Simulation summary

Hf6GaBi2 in No. 189
functional: SevenNet-l3i5 (machine-learned potential)
remark: doubtful: it relaxed to a cell whose proportions differ from the given one's by over 8%
elastic constant C44: 47.69 GPa
Poisson's ratio (Hill average): 0.358
longitudinal speed of sound in a polycrystal: 3.250 km/s
transverse speed of sound in a polycrystal: 1.528 km/s
elastic Debye temperature: 181.7 K

YZr2Zn in No. 99
functional: PET-OMat-S (machine-learned potential)
elastic constant C44: 47.31 GPa
Poisson's ratio (Hill average): 0.301
longitudinal speed of sound in a polycrystal: 4.214 km/s
transverse speed of sound in a polycrystal: 2.249 km/s
elastic Debye temperature: 263.0 K